Compound	Space group	Case	Theory	Remark	Result
IrSi	Pnma	randomly placed Ir vacancies, 3.0 per 100 lattice sites, or 6% of the Ir sites	GGA-PBEsol	-	typical spacing from one iridium atom to the closest other iridium atom 2.82 angstrom; typical nearest-neighbor distance from Ir to Si 2.39 angstrom; typical spacing from one silicon atom to the closest other silicon atom 2.70 angstrom
the gas-phase dissociative ionization e⁻ + GeF4(PH3) → GeF3(PH3)⁺ + F + 2 e⁻	-	-	B2GP-PLYP-D3(BJ)//ωB97X-D3(BJ)	not checked against measurements	thermodynamic threshold (T = 0 K) 12.11 eV
In-Ga-Zn oxide (amorphous, 2:1:2 metal atomic ratio)	-	In atom (bonded to 5 O; to 6 O without the defect; 3.20 Å from the defect) at an O vacancy holding one H (charge -1; as H on metal; the missing O was bonded to 2 Ga and 1 Zn; nearest metals Zn at 1.7 Å, Ga at 1.8 Å, Ga at 2.6 Å, Zn at 2.9 Å and In at 3.2 Å)	r²SCAN	such values missed their lab check, which had only other elements; a learned potential made the glass; it may ionize in a larger cell; metals trap two of the electrons, and in HSE06 such forms are almost never as stable as charge +1; includes a lasting rearrangement of the glass	QCC C_Q for In-115 205 MHz; EFG tensor asymmetry 0.76
Ru in place of one Ti atom 1.3 Å below the Al-terminated γ-TiAl(110) surface	-	indices of the four-atom cell	r²SCAN+rVV10 on rescaled rev-vdW-DF2 geometries	the same calculation in rev-vdW-DF2 missed its lab check on pure metals; the slab may have a lower magnetic state	substitutional formation energy E_form (Ru supplied by solid ruthenium, Ti removed to solid titanium) -0.47 eV; E_seg (vs. equivalent site 4.2 Å deep, negative when this site is preferred) -0.48 eV
elemental silicon	-	pair made of gallium on a lattice site and boron on a lattice site, charge -1, spin 1/2, about C3v symmetry, nucleus: Ga with 1 B at 2.32 Å and 3 Si at 2.42 to 2.43 Å, part of the defect, 2.32 Å from the atom with the most spin	PBEsol on HSE06 geometries	probably depends on the cell's size; the isotropic part lacks core polarization	⁶⁹Ga isotropic hyperfine coupling 24.6 MHz; dipolar hyperfine coupling T(⁶⁹Ga) (A∥ = A_iso + 2T) 25.1 MHz
amorphous HfO2 with a surface OH density of 6.7 nm⁻²	-	O atom (bonded to Mo, and to Hf of the surface) of intact adsorbed MoO2Cl2, surface coverage 0.84 nm⁻²	r²SCAN ΔSCF on r²SCAN+rVV10 geometries	its lab check passed, but had no case like this; one small patch, and a learned potential made the glass	O 1s core-level binding energy (CLBE, from the surface's pre-adsorption vacuum level, aligned to one measured peak) 535.55 eV; O 1s BE shift from the substrate signal 1.20 eV; initial-state contribution to the O 1s core-level shift relative to the substrate peak 1.46 eV; final-state contribution to the O 1s core-level shift relative to the substrate peak -0.26 eV
O vacancy near the interface of SiO2 on polar GaN surfaces	-	amorphous SiO2 on GaN(0001) (Ga face), interface no. 1, 0.7 Å from the interface into the SiO2	HISS	one site in one model; one charge is only metastable; includes a wider rearrangement of the stack; the same calculation in HSE06 missed its lab check	Et − Ev (-1/-2), GaN 4.37 eV
BCl3/Cu2O(111), clean surface	-	adsorbed as the whole molecule, 0.81 per square nanometre	RPBE-D3//r²SCAN+rVV10	not checked against measurements; the surface is metastable, as it has a lower form	binding energy to the surface (negative if bound) -2.22 eV
monoclinic zirconium(IV) oxide	P2_1/c	calcium on the zirconium site	DD-RSH-CAM	this charge state isn't settled	distance between Ca and its nearest neighbor O in the +2 charge state 2.17 angstrom; distance of the Ca atom from the lattice site, charge +2 0.25 angstrom; distance between Ca and its nearest neighbor O in the +1 charge state 2.23 angstrom; distance of the Ca atom from the lattice site, charge +1 0.28 angstrom; distance between Ca and its nearest neighbor O in the 0 charge state 2.23 angstrom; distance of the Ca atom from the lattice site, charge 0 0.18 angstrom
aqueous [NbO(C3H2O4)(OH)(H2O)2]	-	distorted octahedral, singlet, ligand bound by 2 carboxyl O; ligand, in any protonation state: malonate	B3LYP-D4/C-PCM with no outer waters	-	distance from the most positive H to its bonded O atom 0.973 angstrom; vibrational zero-point energy 313.6 kJ mol⁻¹; niobium coordination number (CN) 6
RuAl	Pm-3m	free-standing 0.75 nm thick (100) film, 5 atomic layers, both faces Al-terminated	PBEsol on rescaled r²SCAN geometries	-	N(EF) 0.201 states/(eV atom)
disilicon dinitride oxide	Cmc2_1	vacant silicon site, spin-polarized, total moment 0 μB at charge state 0 and 1 μB at charge state -1, not the lowest-energy structure but a metastable one at charge state -1	r²SCAN	one charge is never the lowest (negative U); such values missed their lab check	emission linewidth at 0 K for electron capture by the 0 charge state 0.68 eV; emission linewidth at 0 K for hole capture by the -1 charge state 0.64 eV
single gas-phase pair of neutral N and Ta atoms	-	b = 0 trajectory on the lowest electronic state found, as a function of relative translational energy	scalar-relativistic CCSD(T)	not checked against measurements; lacks spin-orbit coupling, which matters here	distance of closest approach at 1 eV 1.309 angstrom; distance of closest approach at 3 eV 1.275 angstrom; distance of closest approach at 10 eV 1.188 angstrom; distance of closest approach at 30 eV 1.047 angstrom; distance of closest approach at 100 eV 0.849 angstrom
Hf0.5Zr0.5O2:Mg (Pca2₁, 3.12% cation-site substitution, 1.56% of O sites vacant for charge balance)	-	polar-phase (111) in-plane lattice, ε∥ = -3%, this phase in its lowest-energy epitaxial orientation, single quasirandom Zr16Hf15MgO63 supercell	HSE06 on r²SCAN+rVV10 geometries	not checked against measurements	energy referenced to the polar Pca21 film 0.0 meV per formula unit
the aqueous cleavage of the Si-O bond of Si(OH)2F-OSiH3 (a cluster model of SiO2) by HF2⁻ with NH4⁺	-	3 further explicit waters, etchant at 1 mol/L, its parts already together, associative path	LC-ωPBE-D3(BJ)/SMD//B3LYP-D4	this method missed its lab check	G_rel of the reactant complex (RC) at 25 °C, with the infinitely separated reactants set to zero 8.3 kJ mol⁻¹; ΔG_TS1 referenced to the separate reactants (Si–F bond making and H transfer, T = 25 °C) 35.4 kJ mol⁻¹; relative Gibbs energy of the intermediate adduct (25 °C, separated reactants taken as zero) 17.3 kJ mol⁻¹; ΔG(TS2, Si–O cleavage + H transfer) vs. separated reactants at 25 °C 47.4 kJ mol⁻¹; ΔG(separated reactants → product complex) at 25 °C 4.6 kJ mol⁻¹
the gas-phase dissociative electron attachment e⁻ + FeI(CO)3 → Fe(CO)3⁻ + I	-	-	r²SCAN-D4//ωB97X-D3(BJ)	not checked against measurements; a ground state's spin is unsure	thermodynamic threshold (T = 0 K) 0.53 eV
BH3(ads) → BH2(ads) + H(ads) on the Co(0001) surface	-	-	harmonic transition-state theory on r²SCAN+rVV10//rev-vdW-DF2	the same calculation in rev-vdW-DF2 missed its lab check on barriers	log10 of the rate constant of the forward reaction in s⁻¹ at 200 °C 10.7; log10 of the rate constant of the forward reaction in s⁻¹ at 300 °C 11.3; log10 of the rate constant of the forward reaction in s⁻¹ at 400 °C 11.7; log10 of the backward rate constant in site⁻¹ s⁻¹ at 300 °C and unit coverages 11.6; log10 of the reactive sticking coefficient at 300 °C 0.0
BCl3 adsorbed on Rh(211)	-	-	detailed balance with unit sticking on RPBE//rev-vdW-DF2	the same calculation in rev-vdW-DF2 missed its lab check on binding energies	log10 k_des(200 °C) in s⁻¹ 10.1; log10 k_des(300 °C) in s⁻¹ 11.1; log10 k_des(400 °C) in s⁻¹ 11.8
amorphous SiO2 network averaging 1/6 OH group per Si atom (model stoichiometry Si36O75H6)	-	one Kr atom, in the ring of 9 Si and 9 O forming one cell's limiting constriction, whose centre lies 2.09 Å from the nearest atom of the undistorted network, shortest contact 2.74 Å for Kr···O	transition-state theory on r²SCAN+rVV10	not checked against measurements; the glass is a bond-switching model; uncertain by an order of magnitude or more; a real film may be far more permeable	log10 permeability coefficient (mol m⁻¹ s⁻¹ Pa⁻¹) for that cell at 200 °C, dilute gas -33.8; log10 permeability coefficient (mol m⁻¹ s⁻¹ Pa⁻¹) for that cell at 400 °C, dilute gas -28.0
hydroxylated (101) face of α-cristobalite (SiO2) bearing 4.9 Q³ silanols per nm²	-	etch step (*O)3Si(NH2) + HCl(g) → (*O)2SiCl(NH2) + *OH (HCl breaking the Si-O back bond), cell area 1.63 nm²	HSE06-D3(BJ)//r²SCAN+rVV10 with a CCSD(T) cluster correction	not checked against measurements	E_ads of the reactant (negative if bound) -0.38 eV; relative energy of the product (separated reactants = 0) 1.13 eV
interstitial molecular H2 in amorphous indium gallium oxide (In:Ga = 1:1)	-	averaged over sites lining the voids	r²SCAN + transition-state theory	a learned potential made the glass; not checked against measurements	lg of the lowest-barrier H2 → metal–H + hydroxyl rate in s⁻¹, 0 charge state, 100 °C 4.4; lg of the lowest-barrier H2 → metal–H + hydroxyl rate in s⁻¹, 0 charge state, 250 °C 6.6; lg of the lowest-barrier H2 → metal–H + hydroxyl rate in s⁻¹, 0 charge state, 400 °C 7.8
fluorinated wurtzite ZnO(10-10), with 11.9 F per nm²	-	ligand transfer F* + Si(CH3)3(NMe2) → NMe2* + SiF(CH3)3, which hands NMe2 to a top Zn atom (originally bonded to 4 F and 1 O), 1.34 nm² cell	RPBE//r²SCAN+rVV10	not checked against measurements; includes a rearrangement after desorption; its electronic state is in doubt; the path was followed in a higher electronic state; the surface is metastable, as it has a lower form	desorption energy of the volatile product -1.48 eV
O interstitial in an amorphous Ga-Zn mixed oxide (Ga:Zn = 5:1 by moles of metal)	-	charge 0, as a peroxide ion, with O bonded to Ga at 1.84 Å, and O bonded to Ga at 1.87 Å, Ga at 1.93 Å	r²SCAN	a learned potential made the glass	O–O bond length 1.486 angstrom; harmonic frequency of the defect's highest localized mode with the host clamped 901 cm-1; average Bader charge of those O atoms -0.70 e
amorphous InGaZnO4 generated with a cooling rate of 270 K/ps	-	O atom (bonded to 2 In and 1 Ga; 3.63 Å from the defect) at an O vacancy holding two H (charge 0; as two H on metals; the missing O was bonded to 2 In and 2 Ga; nearest metals Ga at 1.8 Å, In at 2.1 Å, Ga at 2.4 Å, In at 2.5 Å and In at 3.6 Å)	r²SCAN	such values missed their lab check; a learned potential made the glass	NQCC C_Q for ¹⁷O 5.01 MHz; EFG tensor asymmetry 0.34
BH3 adsorbed on Ru(0001)	-	-	optB88-vdW//rev-vdW-DF2	the same calculation in rev-vdW-DF2 missed its lab check	ΔE_ads (negative for stable adsorption) -2.76 eV
inward migration of atomic fluorine at the (111) surface of aluminum	-	2.0 F/nm², most stable site at depth ≤ 2.15 Å → most stable site at 2.15–4.3 Å depth	rev-vdW-DF2	not checked against measurements	overall energy barrier without zero-point correction 0.68 eV; ZPE correction to the activation energy 0 eV; pre-exponential factor at 300 °C 2.5e+12 s⁻¹
gas-phase dissociative ionization e⁻ + GaMeBr2 → GaMeBr + Br⁺ + 2 e⁻	-	-	r²SCAN-D4//ωB97X-D3(BJ)	not checked against measurements	thermodynamic threshold (T = 0 K) 15.58 eV
amorphous Si3N4 with surface densities of 4.3 NH2 and 4.3 NH per nm²	-	reaction [C7H5O2]* + Ru(EtCp)2 → EtCp* + [C7H5O2]Ru(EtCp) (Ru(EtCp)2 = bis(ethylcyclopentadienyl)ruthenium) at a full inhibitor layer of benzoic acid (bound by PhCOOH + NH2* → C7H5O2* + NH3; 4.3 per nm²), lateral cell area 1.16 nm², under 10 Pa of gas	transition-state theory on r²SCAN+rVV10	not checked against measurements; from a constrained structure, not a true saddle; its edge-sharing tetrahedra may be unusually reactive; one patch of a glass that a learned potential made; the final products' energy is unknown; the slab has a lower form; with estimated vibrations	log10(net TOF / s⁻¹) at 150 °C, without competing reactions -121.6; log10(net TOF / s⁻¹) at 250 °C, without competing reactions -98.6; log10(net TOF / s⁻¹) at 350 °C, without competing reactions -83.0
single gas-phase pair of neutral O and Ru atoms	-	b = 0 trajectory on the lowest electronic state found, as a function of relative translational energy	scalar-relativistic LDA	not checked against measurements	distance of closest approach at 1 eV 1.242 angstrom; distance of closest approach at 3 eV 1.210 angstrom; distance of closest approach at 10 eV 1.129 angstrom; distance of closest approach at 30 eV 0.999 angstrom; distance of closest approach at 100 eV 0.814 angstrom; distance of closest approach at 300 eV 0.639 angstrom
an isolated pair of neutral Cr and Pt atoms	-	lowest electronic state found, classical scattering by the repulsive part of the potential, Cr striking Pt at rest, by laboratory energy	scalar-relativistic r²SCAN	not checked against measurements	nuclear stopping cross section at 127 eV 174 eV Å²; nuclear stopping cross section at 380 eV 341 eV Å²; nuclear stopping cross section at 1267 eV 659 eV Å²; nuclear stopping cross section at 3800 eV 1090 eV Å²
antipolar orthorhombic Pbca Hf0.5Zr0.5O2 with a tellurium cation fraction of 12.5%	-	fully relaxed Hf14Zr14Te4O64 supercell, one special quasi-random structure	GGA-PBEsol	not checked against measurements	relative energy with respect to the ferroelectric Pca2_1 phase 4.9 meV per formula unit
gas-phase reaction SiH3(NC4H8) → SiH2 + pyrrolidine	-	NC4H8: pyrrolidino	ωB97M(2)//PBE0-D3(BJ)	not checked against measurements; the saddle lies below the separated products	single-step enthalpy barrier at 298 K 279.3 kJ mol⁻¹